First-principles data

[DFT-LDA] tetragonal Hf2RuGe2 [P4/mbm]: V/N = 16 Å^3/atom